First-principles data

r2SCAN+rVV10 predicts that intermetallic Ba$_{2}$PdAl [R3m, #160] has an orbital-resolved DOS at E$_{F}$ for Ba 5d (eV⁻¹ per Ba atom) of 0.74, an orbital-resolved DOS at E$_{F}$ for Pd 4d (eV⁻¹ per Pd atom) of 0.17 and an orbital-resolved DOS at E$_{F}$ for Al 3p (eV⁻¹ per Al atom) of 0.81.
r²SCAN predicts that intermetallic Ca$_{2}$Cu$_{17}$ [R-3m, #166] has an orbital-resolved DOS at E$_{F}$ for Ca 3d (eV⁻¹ per Ca atom) of 0.27 and an orbital-resolved DOS at E$_{F}$ for Cu 3d (eV⁻¹ per Cu atom) of 0.089.
r²SCAN gives intermetallic Ta$_{2}$WRh [P4/mmm, #123] an orbital-resolved DOS at E$_{F}$ for Ta 5d (eV⁻¹ per Ta atom) of 0.63, an orbital-resolved DOS at E$_{F}$ for W 5d (eV⁻¹ per W atom) of 0.24 and an orbital-resolved DOS at E$_{F}$ for Rh 4d (eV⁻¹ per Rh atom) of 0.81.
r²SCAN gives yttrium cobalt sulfide (Y$_{7}$Co$_{2}$S$_{2}$) [Imm2, #44] an orbital-resolved DOS at E$_{F}$ for Y 4d (eV⁻¹ per Y atom) of 0.66, an orbital-resolved DOS at E$_{F}$ for Co 3d (eV⁻¹ per Co atom) of 0.30 and an orbital-resolved DOS at E$_{F}$ for S 3p (eV⁻¹ per S atom) of 0.043.
r2SCAN+U gives cobalt titanium ruthenium oxide (CoTiRuO$_{6}$) [P-31c, #163] an orbital-resolved DOS at E$_{F}$ for Co 3d (eV⁻¹ per Co atom) of 0.41, an orbital-resolved DOS at E$_{F}$ for Ti 3d (eV⁻¹ per Ti atom) of 0.046, an orbital-resolved DOS at E$_{F}$ for Ru 4d (eV⁻¹ per Ru atom) of 0.69 and an orbital-resolved DOS at E$_{F}$ for O 2p (eV⁻¹ per O atom) of 0.23.
r²SCAN predicts that Ni4Zn3Ga [Pmma] has an orbital-resolved DOS at E$_{F}$ for Ni 3d (eV⁻¹ per Ni atom) of 0.41, an orbital-resolved DOS at E$_{F}$ for Zn 3d (eV⁻¹ per Zn atom) of 0.011, an orbital-resolved DOS at E$_{F}$ for Ga 4s (eV⁻¹ per Ga atom) of 0.038 and an orbital-resolved DOS at E$_{F}$ for Ga 4p (eV⁻¹ per Ga atom) of 0.31.
r²SCAN gives intermetallic La$_{2}$CuAg [Amm2, #38] an orbital-resolved DOS at E$_{F}$ for La 5d (eV⁻¹ per La atom) of 1.18, an orbital-resolved DOS at E$_{F}$ for La 4f (eV⁻¹ per La atom) of 0.12, an orbital-resolved DOS at E$_{F}$ for Cu 3d (eV⁻¹ per Cu atom) of 0.067 and an orbital-resolved DOS at E$_{F}$ for Ag 4d (eV⁻¹ per Ag atom) of 0.042.
r2SCAN+rVV10 predicts that La8NTe3S3 [R-3m] has an orbital-resolved DOS at E$_{F}$ for La 5d (eV⁻¹ per La atom) of 0.45, an orbital-resolved DOS at E$_{F}$ for La 4f (eV⁻¹ per La atom) of 0.062, an orbital-resolved DOS at E$_{F}$ for N 2p (eV⁻¹ per N atom) of 0.013, an orbital-resolved DOS at E$_{F}$ for Te 5s (eV⁻¹ per Te atom) of 0.004, an orbital-resolved DOS at E$_{F}$ for Te 5p (eV⁻¹ per Te atom) of 0.018 and an orbital-resolved DOS at E$_{F}$ for S 3p (eV⁻¹ per S atom) of 0.023.
r²SCAN predicts that Sc3RuIn3Ge2 [P-62m] has an orbital-resolved DOS at E$_{F}$ for Sc 3d (eV⁻¹ per Sc atom) of 0.58, an orbital-resolved DOS at E$_{F}$ for Ru 4d (eV⁻¹ per Ru atom) of 0.25, an orbital-resolved DOS at E$_{F}$ for In 5s (eV⁻¹ per In atom) of 0.016, an orbital-resolved DOS at E$_{F}$ for In 5p (eV⁻¹ per In atom) of 0.13, an orbital-resolved DOS at E$_{F}$ for Ge 4s (eV⁻¹ per Ge atom) of 0.005 and an orbital-resolved DOS at E$_{F}$ for Ge 4p (eV⁻¹ per Ge atom) of 0.064.
r²SCAN predicts that intermetallic MnZn$_{3}$Ga [C2/c, #15] has an orbital-resolved DOS at E$_{F}$ for Mn 3d (eV⁻¹ per Mn atom) of 0.76, an orbital-resolved DOS at E$_{F}$ for Zn 3d (eV⁻¹ per Zn atom) of 0.011, an orbital-resolved DOS at E$_{F}$ for Ga 4s (eV⁻¹ per Ga atom) of 0.056 and an orbital-resolved DOS at E$_{F}$ for Ga 4p (eV⁻¹ per Ga atom) of 0.32.
r²SCAN gives intermetallic NiRhZn$_{6}$ [Fmmm, #69] an orbital-resolved DOS at E$_{F}$ for Ni 3d (eV⁻¹ per Ni atom) of 0.50, an orbital-resolved DOS at E$_{F}$ for Rh 4d (eV⁻¹ per Rh atom) of 0.52 and an orbital-resolved DOS at E$_{F}$ for Zn 3d (eV⁻¹ per Zn atom) of 0.009.
r²SCAN predicts that Li8Pb3 [R-3m] has an orbital-resolved DOS at E$_{F}$ for Pb 6s (eV⁻¹ per Pb atom) of 0.015 and an orbital-resolved DOS at E$_{F}$ for Pb 6p (eV⁻¹ per Pb atom) of 0.58.
r²SCAN gives intermetallic Sc$_{2}$TiCo$_{3}$ [Cmmm, #65] an orbital-resolved DOS at E$_{F}$ for Sc 3d (eV⁻¹ per Sc atom) of 0.26, an orbital-resolved DOS at E$_{F}$ for Ti 3d (eV⁻¹ per Ti atom) of 0.42 and an orbital-resolved DOS at E$_{F}$ for Co 3d (eV⁻¹ per Co atom) of 0.14.
r²SCAN predicts that Ag6SbO6 [P-31c] has an orbital-resolved DOS at E$_{F}$ for Ag 4d (eV⁻¹ per Ag atom) of 0.33, an orbital-resolved DOS at E$_{F}$ for Sb 5s (eV⁻¹ per Sb atom) of 0.006, an orbital-resolved DOS at E$_{F}$ for Sb 5p (eV⁻¹ per Sb atom) of 0.028 and an orbital-resolved DOS at E$_{F}$ for O 2p (eV⁻¹ per O atom) of 0.37.
r²SCAN gives intermetallic PdPt$_{2}$Au$_{8}$ [C2/m, #12] an orbital-resolved DOS at E$_{F}$ for Pd 4d (eV⁻¹ per Pd atom) of 0.27, an orbital-resolved DOS at E$_{F}$ for Pt 5d (eV⁻¹ per Pt atom) of 0.46 and an orbital-resolved DOS at E$_{F}$ for Au 5d (eV⁻¹ per Au atom) of 0.083.
r²SCAN gives intermetallic Cr$_{4}$Rh$_{4}$Pt$_{5}$ [I4/m, #87] an orbital-resolved DOS at E$_{F}$ for Cr 3d (eV⁻¹ per Cr atom) of 0.88, an orbital-resolved DOS at E$_{F}$ for Rh 4d (eV⁻¹ per Rh atom) of 1.12 and an orbital-resolved DOS at E$_{F}$ for Pt 5d (eV⁻¹ per Pt atom) of 0.61.
r²SCAN gives intermetallic Y$_{2}$Au$_{2}$Sn [P4$_{2}$/mnm, #136] an orbital-resolved DOS at E$_{F}$ for Y 4d (eV⁻¹ per Y atom) of 0.46, an orbital-resolved DOS at E$_{F}$ for Au 5d (eV⁻¹ per Au atom) of 0.037, an orbital-resolved DOS at E$_{F}$ for Sn 5s (eV⁻¹ per Sn atom) of 0.028 and an orbital-resolved DOS at E$_{F}$ for Sn 5p (eV⁻¹ per Sn atom) of 0.27.
r²SCAN gives Sc3GeN [Cmcm] an orbital-resolved DOS at E$_{F}$ for Sc 3d (eV⁻¹ per Sc atom) of 0.87, an orbital-resolved DOS at E$_{F}$ for Ge 4s (eV⁻¹ per Ge atom) of 0.013, an orbital-resolved DOS at E$_{F}$ for Ge 4p (eV⁻¹ per Ge atom) of 0.17 and an orbital-resolved DOS at E$_{F}$ for N 2p (eV⁻¹ per N atom) of 0.033.
r²SCAN predicts that ordered ZrZnIn$_{0.5}$Ga$_{0.5}$ [P-6m2, #187] has an orbital-resolved DOS at E$_{F}$ for Zr 4d (eV⁻¹ per Zr atom) of 0.84, an orbital-resolved DOS at E$_{F}$ for Zn 3d (eV⁻¹ per Zn atom) of 0.013, an orbital-resolved DOS at E$_{F}$ for In 5s (eV⁻¹ per In atom) of 0.006, an orbital-resolved DOS at E$_{F}$ for In 5p (eV⁻¹ per In atom) of 0.089, an orbital-resolved DOS at E$_{F}$ for Ga 4s (eV⁻¹ per Ga atom) of 0.008 and an orbital-resolved DOS at E$_{F}$ for Ga 4p (eV⁻¹ per Ga atom) of 0.15.
r²SCAN predicts that barium platinum gallium antimonide (Ba$_{2}$Pt$_{4}$GaSb$_{3}$) [P-4m2, #115] has an orbital-resolved DOS at E$_{F}$ for Ba 5d (eV⁻¹ per Ba atom) of 0.57, an orbital-resolved DOS at E$_{F}$ for Pt 5d (eV⁻¹ per Pt atom) of 0.38, an orbital-resolved DOS at E$_{F}$ for Ga 4s (eV⁻¹ per Ga atom) of 0.095, an orbital-resolved DOS at E$_{F}$ for Ga 4p (eV⁻¹ per Ga atom) of 0.68, an orbital-resolved DOS at E$_{F}$ for Sb 5s (eV⁻¹ per Sb atom) of 0.050 and an orbital-resolved DOS at E$_{F}$ for Sb 5p (eV⁻¹ per Sb atom) of 0.50.
r²SCAN gives calcium silver iridium fluoride (CaAg$_{2}$IrF$_{8}$) [P2/m, #10] an orbital-resolved DOS at E$_{F}$ for Ag 4d (eV⁻¹ per Ag atom) of 0.55, an orbital-resolved DOS at E$_{F}$ for Ca 3d (eV⁻¹ per Ca atom) of 0.004, an orbital-resolved DOS at E$_{F}$ for Ir 5d (eV⁻¹ per Ir atom) of 1.56 and an orbital-resolved DOS at E$_{F}$ for F 2p (eV⁻¹ per F atom) of 0.13.
r²SCAN predicts that Ni5RuRh6 [Cmmm] has an orbital-resolved DOS at E$_{F}$ for Ni 3d (eV⁻¹ per Ni atom) of 0.90, an orbital-resolved DOS at E$_{F}$ for Ru 4d (eV⁻¹ per Ru atom) of 0.93 and an orbital-resolved DOS at E$_{F}$ for Rh 4d (eV⁻¹ per Rh atom) of 0.98.
r2SCAN+rVV10 predicts that barium strontium tin antimonide (Ba$_{2}$SrSn$_{2}$Sb$_{4}$) [C2/m, #12] has an orbital-resolved DOS at E$_{F}$ for Ba 5d (eV⁻¹ per Ba atom) of 0.28, an orbital-resolved DOS at E$_{F}$ for Sr 4d (eV⁻¹ per Sr atom) of 0.12, an orbital-resolved DOS at E$_{F}$ for Sn 5s (eV⁻¹ per Sn atom) of 0.19, an orbital-resolved DOS at E$_{F}$ for Sn 5p (eV⁻¹ per Sn atom) of 0.21, an orbital-resolved DOS at E$_{F}$ for Sb 5s (eV⁻¹ per Sb atom) of 0.027 and an orbital-resolved DOS at E$_{F}$ for Sb 5p (eV⁻¹ per Sb atom) of 0.25.
r²SCAN predicts that intermetallic RhIr$_{2}$Ga$_{4}$ [I4/mmm, #139] has an orbital-resolved DOS at E$_{F}$ for Rh 4d (eV⁻¹ per Rh atom) of 0.49, an orbital-resolved DOS at E$_{F}$ for Ir 5d (eV⁻¹ per Ir atom) of 0.45, an orbital-resolved DOS at E$_{F}$ for Ga 4s (eV⁻¹ per Ga atom) of 0.068 and an orbital-resolved DOS at E$_{F}$ for Ga 4p (eV⁻¹ per Ga atom) of 0.22.
r²SCAN predicts that intermetallic Ca$_{8}$In$_{2}$Bi [Immm, #71] has an orbital-resolved DOS at E$_{F}$ for Ca 3d (eV⁻¹ per Ca atom) of 0.47, an orbital-resolved DOS at E$_{F}$ for In 5s (eV⁻¹ per In atom) of 0.019, an orbital-resolved DOS at E$_{F}$ for In 5p (eV⁻¹ per In atom) of 0.17, an orbital-resolved DOS at E$_{F}$ for Bi 6s (eV⁻¹ per Bi atom) of 0.029 and an orbital-resolved DOS at E$_{F}$ for Bi 6p (eV⁻¹ per Bi atom) of 0.071.
r²SCAN predicts that magnesium cobalt silicide (MgCoSi$_{3}$) [Cmmm, #65] has an orbital-resolved DOS at E$_{F}$ for Co 3d (eV⁻¹ per Co atom) of 0.77 and an orbital-resolved DOS at E$_{F}$ for Si 3p (eV⁻¹ per Si atom) of 0.28.
r²SCAN gives zirconium germanide (Zr$_{5}$Ge$_{3}$) [P6$_{3}$/mcm, #193] an orbital-resolved DOS at E$_{F}$ for Zr 4d (eV⁻¹ per Zr atom) of 0.59, an orbital-resolved DOS at E$_{F}$ for Ge 4s (eV⁻¹ per Ge atom) of 0.005 and an orbital-resolved DOS at E$_{F}$ for Ge 4p (eV⁻¹ per Ge atom) of 0.073.
r²SCAN gives Sc$_{4}$TeSe$_{2}$ [Cmcm, #63] an orbital-resolved DOS at E$_{F}$ for Sc 3d (eV⁻¹ per Sc atom) of 0.78, an orbital-resolved DOS at E$_{F}$ for Te 5s (eV⁻¹ per Te atom) of 0.007, an orbital-resolved DOS at E$_{F}$ for Te 5p (eV⁻¹ per Te atom) of 0.045 and an orbital-resolved DOS at E$_{F}$ for Se 4p (eV⁻¹ per Se atom) of 0.048.
r²SCAN gives Ca3Pd20Si6 [Fm-3m] an orbital-resolved DOS at E$_{F}$ for Ca 3d (eV⁻¹ per Ca atom) of 0.19, an orbital-resolved DOS at E$_{F}$ for Pd 4d (eV⁻¹ per Pd atom) of 0.23 and an orbital-resolved DOS at E$_{F}$ for Si 3p (eV⁻¹ per Si atom) of 0.47.
r²SCAN gives CaNiPd2Ga4 [R-3m] an orbital-resolved DOS at E$_{F}$ for Ca 3d (eV⁻¹ per Ca atom) of 0.31, an orbital-resolved DOS at E$_{F}$ for Ni 3d (eV⁻¹ per Ni atom) of 0.45, an orbital-resolved DOS at E$_{F}$ for Pd 4d (eV⁻¹ per Pd atom) of 0.19, an orbital-resolved DOS at E$_{F}$ for Ga 4s (eV⁻¹ per Ga atom) of 0.053 and an orbital-resolved DOS at E$_{F}$ for Ga 4p (eV⁻¹ per Ga atom) of 0.29.
r²SCAN predicts that intermetallic SrCu$_{5}$In [I-4m2, #119] has an orbital-resolved DOS at E$_{F}$ for Sr 4d (eV⁻¹ per Sr atom) of 0.59, an orbital-resolved DOS at E$_{F}$ for Cu 3d (eV⁻¹ per Cu atom) of 0.081, an orbital-resolved DOS at E$_{F}$ for In 5s (eV⁻¹ per In atom) of 0.073 and an orbital-resolved DOS at E$_{F}$ for In 5p (eV⁻¹ per In atom) of 0.42.
r²SCAN gives La2Ni6GaSi [C2/m] an orbital-resolved DOS at E$_{F}$ for La 5d (eV⁻¹ per La atom) of 0.64, an orbital-resolved DOS at E$_{F}$ for La 4f (eV⁻¹ per La atom) of 0.058, an orbital-resolved DOS at E$_{F}$ for Ni 3d (eV⁻¹ per Ni atom) of 0.55, an orbital-resolved DOS at E$_{F}$ for Ga 4s (eV⁻¹ per Ga atom) of 0.041, an orbital-resolved DOS at E$_{F}$ for Ga 4p (eV⁻¹ per Ga atom) of 0.49 and an orbital-resolved DOS at E$_{F}$ for Si 3p (eV⁻¹ per Si atom) of 0.54.